Compound; Space group; Case; Theory; Remark; Overall reaction energy per atom removed [eV]
(112̄0)-oriented α-AlF₃; -; reaction Al* + 3 F* + 2 C2H6(g) → Al vacancy + AlF(C2H5)2(g) + 2 HF(g) at a top Al atom (originally bonded to 5 F), periodic surface cell, 1.39 nm² in area; HSE06-D3(BJ)//r2SCAN+rVV10; r2SCAN+rVV10 missed its lab check on which materials etch; 7.65
HfF4(-111); -; reaction Hf* + 4 F* + 4 Hacac(g) → Hf vacancy + Hf(acac)4(g) + 4 HF(g) at a top Hf atom (originally bonded to 6 F), 1.78 nm² cell; rev-vdW-DF2//r2SCAN+rVV10; r2SCAN+rVV10 missed its lab check on which materials etch; 2.70
TiO₂ (bulk); I41/amd; etch reaction TiO2(s) + 4 Htfac(g) → Ti(tfac)4(g) + 2 H2O(g) (tfac = trifluoroacetylacetonate); ωB97M-V//r2SCAN+rVV10; only r2SCAN+rVV10 has a lab check's verdict; 0.35
fluorinated (1̄11)-oriented slab of monoclinic ZrO₂ with 18.0 × 10¹⁴ fluorine atoms per cm²; -; "reaction Zr* + 4 F* + 2 HCOOH(g) → Zr vacancy + ZrF2(HCOO)2(g) + 2 HF(g) at a top Zr atom (originally bonded to 6 F; already out on the surface, 6.4 Å from its lattice site), 1.33 nm² cell of a rebuilt version of the surface"; rev-vdW-DF2//r2SCAN+rVV10; "r2SCAN+rVV10 missed its lab check on which materials etch; the surface has many rebuilt forms, and lower ones may exist; the surface is metastable, as it has a lower form"; 2.54
MnCl₂ (bulk); R-3m; etch reaction MnCl2(s) + 2 NMe3(g) → MnCl2(NMe3)2(g); RPBE//r2SCAN+rVV10; only r2SCAN+rVV10 has a lab check's verdict; -0.33
SnF₄ (bulk); I4/mmm; etch reaction SnF4(s) + 2 CH3COOH(g) → SnF2(CH3COO)2(g) + 2 HF(g); rev-vdW-DF2//r2SCAN+rVV10; only r2SCAN+rVV10 has a lab check's verdict; 0.84
CuCl (bulk); F-43m; etch reaction CuCl(s) + Hacac(g) → Cu(acac)(g) + HCl(g); HSE06-D3(BJ)//r2SCAN+rVV10; only r2SCAN+rVV10 has a lab check's verdict; 2.88
NiF₂(110); -; reaction Ni* + 2 F* + PMe3(g) → Ni vacancy + NiF2(PMe3)(g) at a top Ni atom (originally bonded to 5 F), periodic surface cell, 1.20 nm² in area; RPBE//r2SCAN+rVV10; "not checked against measurements; a structure isn't fully relaxed; another spin state is close in energy"; 1.38
Y₂O₃(111) (bixbyite, Ia-3, fluorinated surface, 3.1 F/nm²); -; reaction Y* + 3 F* + 2 HI(g) → Y vacancy + YFI2(g) + 2 HF(g) at a top Y atom (originally bonded to 3 O and 3 F), periodic surface cell, 1.94 nm² in area; rev-vdW-DF2//r2SCAN+rVV10; r2SCAN+rVV10 missed its lab check on which materials etch; 8.18
InF₃ (bulk); R-3c; etch reaction InF3(s) + 2 Hacnac(g) → InF(acnac)2(g) + 2 HF(g) (acnac = 4-iminopent-2-en-2-olate); HSE06-D3(BJ)//r2SCAN+rVV10; only r2SCAN+rVV10 has a lab check's verdict; 2.03
CaF₂(111); -; reaction Ca* + 2 F* + 2 CH3OH(g) → Ca vacancy + Ca(OCH3)2(g) + 2 HF(g) at a top Ca atom (originally bonded to 7 F), periodic surface cell, 1.52 nm² in area; r2SCAN+rVV10; this method missed its lab check on which materials etch; 7.88
fluorinated rutile SnO2(110), with 9.3 F per nm²; -; reaction Sn* + 4 F* + 3 NH3(g) → Sn vacancy + SnF(NH2)3(g) + 3 HF(g) at a top Sn atom (originally bonded to 5 O and 1 F), 1.29 nm² cell; HSE06-D3(BJ)//r2SCAN+rVV10; "r2SCAN+rVV10 missed its lab check on which materials etch; sensitive to the slab's thickness"; 6.92
ZnF₂ (bulk); P42/mnm; etch reaction ZnF2(s) + CH3COOH(g) → ZnF(CH3COO)(g) + HF(g); HSE06-D3(BJ)//r2SCAN+rVV10; only r2SCAN+rVV10 has a lab check's verdict; 2.36
5-fold site on the GaF₃(011̄2) surface; -; reaction Ga* + 3 F* + iPrOH(g) → Ga vacancy + GaF2(OiPr)(g) + HF(g) at a top Ga atom (originally bonded to 5 F), periodic surface cell, 2.01 nm² in area; ωB97M-V//r2SCAN+rVV10; r2SCAN+rVV10 missed its lab check on which materials etch; 4.68
fluorinated β-Ga2O3(010), with 11.6 F per nm²; -; reaction Ga* + 3 F* + 2 NH3(g) → Ga vacancy + GaF(NH2)2(g) + 2 HF(g) at a top Ga atom (originally bonded to 3 F and 2 O), 1.37 nm² cell; r2SCAN+rVV10; "this method missed its lab check on which materials etch; the surface is metastable, as it has a lower form"; 5.72
PbF₂ (bulk); Fm-3m; etch reaction PbF2(s) + HNMe2(g) → PbF(NMe2)(g) + HF(g); ωB97M-V//r2SCAN+rVV10; only r2SCAN+rVV10 has a lab check's verdict; 3.27
MgF₂ (bulk); P42/mnm; etch reaction MgF2(s) + 2 NMe3(g) → MgF2(NMe3)2(g); rev-vdW-DF2//r2SCAN+rVV10; only r2SCAN+rVV10 has a lab check's verdict; 1.53
ZrF₄ (bulk); C2/c; etch reaction ZrF4(s) + 4 CH3COOH(g) → Zr(CH3COO)4(g) + 4 HF(g); ωB97M-V//r2SCAN+rVV10; only r2SCAN+rVV10 has a lab check's verdict; 2.95